Simulation summary

| formula | functional | energy difference ΔE with respect to the starting configuration [eV] |
|---|---|---|
| Si: silicon with 1 B and 1 Sb added, and 4 Si removed, structure 67a8c6 | PBEsol | -0.44 |